According to r2SCAN+rVV10, La5Sb3 (space group P63/mcm) (remark: the magnetic order is undecided) has a largest atomic moment of 0.29 μB, a magnetisation of 0.07 T, a size of the spin polarisation at Fermi level of 16 % and a lead of parallel spins over the best other order of 1 meV per magnetic atom.
At the r2SCAN+rVV10 level, BeSrI₄ (space group P4/nbm) shows an energy of formation of -1.26 eV/atom.
At the r2SCAN+rVV10 level, PbTlPd (space group P4/mbm) (no spin) shows a bulk modulus of 77 GPa.
According to PBEsol, at 300 K with vibrations, Ag₃F₂ (space group C2/m) has a volume at 300 K with vibrations by PBEsol of 15.93 Å³ per atom.
At the DFT (r2SCAN) level, Li₂SrGeO₄ (lithium strontium germanate) (space group I-42m) shows a net moment of 0.00 μB/atom.
According to DFT (r2SCAN), YCr2O6 (space group P-31m) has a density of 4.74 g/cm³, an energy above competing phases of 89 meV/atom, a cohesive energy of 5.66 eV/atom and a states at Fermi level of 0.28 per eV per atom.
According to PBE0, Lu3BO6 (space group Cmc21) has a calculated band gap of 6.99 eV.
At the DFT-PBE level, Ir2ZrGa (space group I4/mmm) shows an energy of formation of -0.75 eV/atom.
According to r2SCAN+rVV10, AuTlRb₂S₂ (space group C2) has a shear modulus of 5 GPa and a Young's modulus of 14 GPa.
At the DFT (r2SCAN) level, LiRhPb (space group Pnma) shows a net moment of 0.00 μB/atom.
According to DFT (r2SCAN), Zr₂MgNaF₁₁ (space group C2/m) has an energy of formation of -3.89 eV/atom.
According to r2SCAN+rVV10, InMg₂LiTe₄ (space group I-42m) has an energy of formation of -0.88 eV/atom.
At the DFT (r2SCAN) level, BeEu₃ON₂ (space group P4/mmm) shows a net moment of 2.99 μB/atom.
At the DFT (r2SCAN) level, SrInCrO4 (space group Pnma) shows an energy of formation of -2.40 eV/atom.
At the r2SCAN+rVV10 level, Mg₃SbAs (space group P3m1) shows an energy of formation of -0.60 eV/atom.
At the DFT (r2SCAN) level, CuNa₂F₄ (space group P2₁/c) (bands: r2scan) shows a width W of the frontier d bands of 0.20 eV, a strongest hopping in the frontier d bands of 0.019 eV and a spread of the frontier d orbitals' levels of 0.00 eV.
At the DFT (r2SCAN) level, FeReHf₂ (space group Fm-3m) shows a density of 14.75 g/cm³, a cohesive energy of 6.45 eV/atom and a states at Fermi level of 0.816 per eV per atom.
At the DFT-PBE level, NaSbSe₂ (space group C2/c) shows a density of 4.50 g/cm³, an energy above competing phases of -52 meV/atom and a cohesive energy of 2.91 eV/atom. Measurements on NaSbSe2 (β, NaCl type, high-temperature modification, Fm-3m) find a density of 4.73 g/cm³ (X-ray density).
According to DFT (r2SCAN), Cu₂Te (cuprous telluride) (space group P2₁/c) has an energy of formation of -0.06 eV/atom. Measurements on Cu2Te (phase not stated) find a formation enthalpy of -41.8 kJ/mol (298.15 K).
According to DFT (r2SCAN), FeNa₃O₂ (space group P4₂/mnm) has a volume of 16.0 Å³/atom.
At the DFT (r2SCAN) level, RePSe (space group P2₁/c) shows a bulk modulus of 164 GPa.
According to DFT (r2SCAN), defect chalcopyrite cadmium indium telluride (space group I-4) has a density of 5.56 g/cm³, an energy above competing phases of -18 meV/atom and a cohesive energy of 2.65 eV/atom. Experiment gives CdIn2Te4 (I-4) a density of 5.9 g/cm³ (defect chalcopyrite).
According to r2SCAN+rVV10, Sb₂Se₂S (space group P2₁/m) has a net moment of 0.00 μB/atom.
According to DFT-PBE, ZnBa₂P₂ (space group Ibam) has an energy of formation of -0.94 eV/atom.
According to r2SCAN+D4, P₄S₁₆ (space group P-1) has a density of 1.99 g/cm³.
According to DFT (r2SCAN), BiInCs₂ (space group R3) has a net moment of 0.00 μB/atom.
At the DFT-PBE level, Ba2ScReO6 (space group Fm-3m) shows a density of 7.22 g/cm³, an energy above competing phases of -37 meV/atom, a cohesive energy of 6.12 eV/atom and a states at Fermi level of 0.36 per eV per atom.
At the hybrid DFT (HSE06) level, Hg₂CsCl₃ (space group P4/mmm) shows a calculated least direct gap of 1.95 eV.
According to DFT (r2SCAN), SnCuNb (space group P6₃/mmc) (no spin) has a volume of 17.0 Å³/atom.
According to r2SCAN+U, Cr₅F₁₂ (space group C222) has a calculated least direct gap of 2.04 eV.
At the DFT (r2SCAN) level, ZnPt(CN)₄ (zinc platinocyanide) (space group P4₂/mcm) shows a calculated least direct gap of 4.54 eV.
At the DFT (r2SCAN) level, KCN (potassium cyanide) (space group Cmc2₁) shows a net moment of 0.00 μB/atom.